Simulation summary

Q: What does r2SCAN+SOC give for electrons in the conduction band of monoclinic InN2H5F2 (P21/c)?
A: The Seebeck coefficient (1e+18 cm⁻³ doping, 300 K) is -390 μV K⁻¹, the Seebeck coefficient (1e+19 cm⁻³ doping, 300 K) is -200 μV K⁻¹ and the Seebeck coefficient (1e+20 cm⁻³ doping, 300 K) is -62 μV K⁻¹.

Q: What does HSE06+SOC give for holes in black arsenic?
A: The Seebeck coefficient (1e+18 cm⁻³ doping, 600 K) is 44 μV K⁻¹, the Seebeck coefficient (1e+19 cm⁻³ doping, 600 K) is 259 μV K⁻¹ and the Seebeck coefficient (1e+20 cm⁻³ doping, 600 K) is 120 μV K⁻¹.

Task: estimate the r²SCAN result for monoclinic Ti2CaSrGe2O10 (P21).
Answer: per-axis rms displacement of Sr atoms from equilibrium at 0 K 0.042 angstrom, per-axis rms displacement of Ca atoms from equilibrium at 0 K 0.051 angstrom, per-axis rms displacement of Ti atoms from equilibrium at 0 K 0.039 angstrom, per-axis rms displacement of Ge atoms from equilibrium at 0 K 0.034 angstrom and per-axis rms displacement of O atoms from equilibrium at 0 K 0.057 angstrom

Task: estimate the r2SCAN+rVV10 result for orthorhombic Mn3K2Te4 (Ibam) (at 300 K).
Answer: upper cut-off frequency enclosing 50% of the integrated spectral thermal conductivity κ(ω) for 100 nm grains 34 cm-1 and upper cut-off frequency enclosing 90% of the integrated spectral thermal conductivity κ(ω) for 100 nm grains 96 cm-1

Task: estimate the r²SCAN result for Co2FeAl (P4/mmm).
Answer: average frequency weighted by the Co partial VDOS 227 cm-1, average frequency weighted by the Fe partial VDOS 244 cm-1 and average frequency weighted by the Al partial VDOS 320 cm-1

Task: estimate the r²SCAN result for monoclinic yttrium oxytungstate (Y2WO6) (P2/c) (at 600 K).
Answer: median free path of the heat carriers 18 nm, median velocity of the phonons responsible for heat conduction 3.1 km s⁻¹ and τ_median of heat-conducting phonons 4.9 ps

Task: estimate the r²SCAN result for rhombohedral Zn5Se4S (R3m).
Answer: specific heat at constant volume at 298 K 0.347 J g⁻¹ K⁻¹

Q: What does r2SCAN+rVV10 give for orthorhombic NbAgRb2Se4 (Fddd)?
A: The vibrational free energy at 50 K is 21 meV atom⁻¹, the vibrational free energy at 100 K is 13 meV atom⁻¹, the vibrational free energy at 200 K is -17 meV atom⁻¹, the vibrational free energy at 298 K is -59 meV atom⁻¹, the vibrational free energy at 600 K is -229 meV atom⁻¹ and the vibrational free energy at 1000 K is -515 meV atom⁻¹.

Q: What does PBEsol on HSE06 bands+SOC give for holes in cubic Al4SbAs3 (P-43m)?
A: The charge-carrier drift mobility μ at a temperature of 300 K is 290 cm²/Vs, the density-of-states-weighted mobility at 300 K is 200 cm²/Vs, the diffusivity D (T = 300 K) is 7.5 cm²/s, the momentum scattering time (300 K) is 84 fs, the acoustic-phonon resistivity share ρac/ρ to the nearest 5% is 30 and the m*_cond(300 K) is 0.50 m₀.

Task: estimate the r2SCAN+SOC result for electrons in the conduction band of tetragonal Sn2TiO6 (P42/mnm).
Answer: (PF/τ)_max (600 K, abs(S) ≥ 100 μV/K) 15 ×10¹⁰ W/(m K² s)

Task: estimate the r²SCAN result for rhombohedral Zr7Ba2O16 (R-3).
Answer: vibrational free energy at 50 K 63 meV atom⁻¹, vibrational free energy at 100 K 62 meV atom⁻¹, vibrational free energy at 200 K 54 meV atom⁻¹, vibrational free energy at 298 K 37 meV atom⁻¹, vibrational free energy at 600 K -49 meV atom⁻¹ and vibrational free energy at 1000 K -220 meV atom⁻¹

Q: What does r²SCAN give for orthorhombic PtCoCuS4 (Imma) (at 300 K)?
A: The phonon thermal conductivity along the a axis is 20 W/m-K, the κ_lat (b axis) is 23 W/m-K and the lattice thermal conductivity along [001] is 19 W/m-K.